| Compound | Space group | Case | Theory | Result | measured |
|---|---|---|---|---|---|
| tetragonal scheelite BiVO4 | I41/a | Hf substituting for Bi, 1 in 4 | r2SCAN meta-GGA | lattice parameter a 5.064 Å; c-axis lattice parameter 11.31 Å; mean dopant-site bond length (CN = 8) 2.236 Å; relative change in mean atomic volume -4.892 % | - |
| Al₃NPAs | Imm2 | - | r2SCAN meta-GGA | lattice parameter a 3.676 Å; lattice parameter b 3.679 Å; c-axis lattice parameter 15.15 Å | - |
| WTa₃N₄ | P6̄m2 | molybdenum incorporated on the tungsten sublattice, 1 in 4 | DFT (PBE) | lattice parameter a 2.941 Å; c-axis lattice parameter 11.53 Å; mean dopant-site bond length (CN = 6) 2.226 Å; relative change in mean atomic volume -0.053 % | - |
| In₄CN₃ | Pm3̄m | - | DFT (PBEsol) | lattice parameter a 4.678 Å | - |
| zinc-blende BeSe | F-43m | As substituting for Se, 1 in 27 | DFT (PBEsol) | lattice parameter a 5.141 Å; mean dopant-site bond length (CN = 4) 2.212 Å; relative change in mean atomic volume -0.032 % | - |
| NiCo₈Nb₂Ta | Pmm2 | manganese incorporated on the cobalt sublattice (site 4 of 8), 6.25% Mn | DFT (PBE) | lattice parameter a 3.636 Å; lattice parameter b 3.667 Å; c-axis lattice parameter 10.94 Å; mean dopant-site bond length (CN = 12) 2.589 Å; relative change in mean atomic volume 0.343 % | - |
| In₂PAs | R3m | silicon incorporated on the indium sublattice (next to 4 As), 25% Si | r2SCAN meta-GGA | lattice parameter a 4.238 Å; c-axis lattice parameter 39.60 Å; mean dopant-site bond length (CN = 4) 2.466 Å; relative change in mean atomic volume -5.311 % | - |
| Pt₃S₂Se₄ | P3m1 | antimony incorporated on the sulfur sublattice (site 2 of 2), 1 in 8 | PBE+D3(BJ) | lattice parameter a 3.726 Å; c-axis lattice parameter 14.39 Å; mean dopant-site bond length (CN = 3) 2.641 Å; relative change in mean atomic volume 1.818 % | - |
| Al₁₆Ir₇Ti₆ | Fm3̄m | - | DFT (PBE) | lattice parameter a 12.15 Å | - |
| corundum-type In₂O₃ | - | - | DFT (PBE) | lattice parameter a 5.575 Å; c-axis lattice parameter 14.76 Å | a = 5.478, c = 14.51 Å (rhombohedral) |
| Ir2NbVO8 | Pmmm | N substituting for O (next to 1 Ir and 2 Nb), 1 in 16 | DFT (PBEsol) | lattice parameter a 3.071 Å; lattice parameter b 6.446 Å; c-axis lattice parameter 6.472 Å; mean dopant-site bond length (CN = 3) 1.941 Å; relative change in mean atomic volume 0.088 % | - |
| TiSSe | - | atomically thin sheet | DFT (PBEsol) | lattice parameter a 3.413 Å; thickness excluding van der Waals radii 2.971 Å | - |
| CaLu₂S₄ | I4₁/amd | indium incorporated on the calcium sublattice, 1 in 4 | DFT (PBE) | lattice parameter a 8.019 Å; c-axis lattice parameter 11.26 Å; mean dopant-site bond length (CN = 4) 2.674 Å; relative change in mean atomic volume -0.406 % | - |
| TaSi₃C₄ | P3m1 | - | DFT (PBE) | lattice parameter a 3.151 Å; c-axis lattice parameter 10.66 Å; density 5.676 g cm⁻³; average nearest-neighbour interatomic distance 1.928 Å; average nearest-neighbor distance around Ta (CN = 4) 2.079 Å | - |
| TaCu₃Se₃S | R3m | titanium incorporated on the tantalum sublattice, 1 in 4 | DFT (PBEsol) | lattice parameter a 7.797 Å; c-axis lattice parameter 9.783 Å; mean dopant-site bond length (CN = 4) 2.381 Å; relative change in mean atomic volume -0.532 % | - |
| CdGeAs2 | Amm2 | - | DFT (PBE) | lattice parameter a 8.486 Å; lattice parameter b 8.380 Å; c-axis lattice parameter 12.09 Å | - |
| NbTaCN | Pm | oxygen incorporated on the carbon sublattice (next to 2 Nb and 4 Ta), 25% O | DFT (PBEsol) | lattice parameter a 5.123 Å; lattice parameter b 2.865 Å; c-axis lattice parameter 5.924 Å; mean dopant-site bond length (CN = 6) 2.256 Å; relative change in mean atomic volume -0.606 % | - |
| Fe3CoB2 | Fmm2 | Mn substituting for Fe (next to 4 B, 3 Co and 8 Fe), under +1.6% of biaxial strain in the (010) plane ({110} on the underlying tetragonal axes), 8.33% Mn | DFT-LDA | lattice parameter a 4.154 Å; lattice parameter b 6.856 Å; c-axis lattice parameter 7.113 Å; mean dopant-site bond length (CN = 15) 2.435 Å; relative change in mean atomic volume 0.170 % | - |
| OsSe2 | Pa-3 | - | r2SCAN meta-GGA | lattice parameter a 5.980 Å | a = 5.945 Å (pyrite type) |
| NbTaO₅ | Pmm2 | nitrogen incorporated on the oxygen sublattice (site 3 of 6), 5% N | DFT (PBEsol) | lattice parameter a 3.832 Å; lattice parameter b 12.97 Å; c-axis lattice parameter 3.923 Å; mean dopant-site bond length (CN = 2) 1.996 Å; relative change in mean atomic volume 0.664 % | - |
| TaHfSe₄ | - | atomically thin sheet, under -3% of biaxial strain in its plane | DFT (PBE) | lattice parameter a 3.510 Å; lattice parameter b 6.106 Å; thickness excluding van der Waals radii 3.349 Å | - |
| NbAgLi₂S₄ | P4̄2m | bromine incorporated on the sulfur sublattice, 25% Br | DFT (PBEsol) | lattice parameter a 6.234 Å; c-axis lattice parameter 5.666 Å; mean dopant-site bond length (CN = 4) 2.804 Å; relative change in mean atomic volume 2.938 % | - |
| Fe₃Re | P6₃/mmc | titanium incorporated on the rhenium sublattice, 25% Ti | DFT (PBE) | lattice parameter a 5.082 Å; c-axis lattice parameter 4.088 Å; mean dopant-site bond length (CN = 12) 2.561 Å; relative change in mean atomic volume 0.941 % | - |
| Sn₂GeSeTe₂ | P3m1 | indium incorporated on the tin sublattice (next to 6 Te), 12.5% In | DFT (PBEsol) | lattice parameter a 4.250 Å; c-axis lattice parameter 10.59 Å; mean dopant-site bond length (CN = 6) 3.126 Å; relative change in mean atomic volume -1.014 % | - |